Formula; Space group; Case; Theory; CBM deformation potential E_def [eV]
TlInSe2; R-3m, no. 166; -; strained cells' levels (r²SCAN, without spin-orbit coupling); 1.9
GaSbTe; Pnma, no. 62; temperature: 600, bands: hse06, carriers: electrons, doping: 19; strained cells' levels (r²SCAN, without spin-orbit coupling); 3.7
Li3Zr4Ni4In3Sn; R3m, no. 160; temperature: 300, bands: hse06, carriers: electrons, doping: 19; strained cells' levels (r²SCAN, without spin-orbit coupling); 0.1
TlBiS4; Pcca; temperature: 900, bands: hse06, carriers: electrons, doping: 19; strained cells' levels (r²SCAN, without spin-orbit coupling); 3.2
Ag3TaTe4; P-43m, no. 215; temperature: 600, bands: hse06, carriers: electrons, doping: 19; strained cells' levels (r²SCAN, without spin-orbit coupling); 2.2
KGaSb4; Pnma, no. 62; temperature: 600, bands: hse06, carriers: electrons, doping: 19; strained cells' levels (r²SCAN, without spin-orbit coupling); 3.9
CdSb2I2; R-3m, no. 166; temperature: 900, bands: hse06, carriers: electrons, doping: 19; strained cells' levels (r²SCAN, without spin-orbit coupling); 1.6
Na6LaSb3; R-3m; -; strained cells' levels (r²SCAN, without spin-orbit coupling); 1.3
zinc-blende GaSb; F-43m; temperature: 600, bands: hse06, carriers: electrons, doping: 19; strained cells' levels (r²SCAN, without spin-orbit coupling); 8.8
Tl2CdSiTe4; I-42m, no. 121; temperature: 600, bands: hse06, carriers: electrons, doping: 19; strained cells' levels (r²SCAN, without spin-orbit coupling); 3.1
Sn3TeSe2; Pnma, no. 62; temperature: 600, bands: hse06, carriers: electrons, doping: 19; strained cells' levels (r²SCAN, without spin-orbit coupling); 4.5
LiTlS; P4/nmm; temperature: 900, bands: hse06, carriers: electrons, doping: 19; strained cells' levels (r²SCAN, without spin-orbit coupling); 1.8
SiAsTe; Pnna, no. 52; temperature: 600, bands: hse06, carriers: electrons, doping: 19; strained cells' levels (r²SCAN, without spin-orbit coupling); 2.0
Tl2CaSe2; R-3m; temperature: 600, bands: hse06, carriers: electrons, doping: 19; strained cells' levels (r²SCAN, without spin-orbit coupling); 2.2
As2Te2Se; P21/c; temperature: 600, bands: hse06, carriers: electrons, doping: 19; strained cells' levels (r²SCAN, without spin-orbit coupling); 1.6
La3Au3Sb4; I-43d, no. 220; temperature: 300, bands: hse06, carriers: electrons, doping: 19; strained cells' levels (r²SCAN, without spin-orbit coupling); 1.2
2H-WTe2; P63/mmc; temperature: 900, bands: hse06, carriers: electrons, doping: 19; strained cells' levels (r²SCAN, without spin-orbit coupling); 2.2
sulvanite-type Cu3TaTe4; -; temperature: 600, bands: hse06, carriers: electrons, doping: 19; strained cells' levels (r²SCAN, without spin-orbit coupling); 2.1
OsW2Te4; P-1, no. 2; temperature: 600, bands: hse06, carriers: electrons, doping: 19; strained cells' levels (r²SCAN, without spin-orbit coupling); 1.0
Ag3InGa2Se6; I-4, no. 82; -; strained cells' levels (r²SCAN, without spin-orbit coupling); 5.1
Mo4SiO8; F-43m, no. 216; temperature: 900, bands: hse06, carriers: electrons, doping: 19; strained cells' levels (r²SCAN, without spin-orbit coupling); 1.1
GeSbTe; P3m1, no. 156; temperature: 300, bands: hse06, carriers: electrons, doping: 19; strained cells' levels (r²SCAN, without spin-orbit coupling); 3.6
MgPo; P6_3mc, no. 186; -; strained cells' levels (r²SCAN, without spin-orbit coupling); 3.0
ZnInGaO4; Imma, no. 74; temperature: 300, bands: hse06, carriers: electrons, doping: 19; strained cells' levels (r²SCAN, without spin-orbit coupling); 6.0
CsSn3As3; Pnma, no. 62; temperature: 900, bands: hse06, carriers: electrons, doping: 19; strained cells' levels (r²SCAN, without spin-orbit coupling); 2.4
Ge4Te3S; R-3m, no. 166; temperature: 600, bands: hse06, carriers: electrons, doping: 19; strained cells' levels (r²SCAN, without spin-orbit coupling); 2.4
K2GaAlSn4; P21; temperature: 900, bands: hse06, carriers: electrons, doping: 19; strained cells' levels (r²SCAN, without spin-orbit coupling); 1.8
GeSb2Te; R3m, no. 160; temperature: 600, bands: hse06, carriers: electrons, doping: 19; strained cells' levels (r²SCAN, without spin-orbit coupling); 2.9
Mg3HgSe4; P-43m; -; strained cells' levels (r²SCAN, without spin-orbit coupling); 2.3
Hg3ZnS4; I-42m, no. 121; temperature: 600, bands: hse06, carriers: electrons, doping: 19; strained cells' levels (r²SCAN, without spin-orbit coupling); 4.9
Li6LaAs3; R-3m, no. 166; temperature: 900, bands: hse06, carriers: electrons, doping: 19; strained cells' levels (r²SCAN, without spin-orbit coupling); 2.6
InGaTe2; Pm, no. 6; -; strained cells' levels (r²SCAN, without spin-orbit coupling); 2.7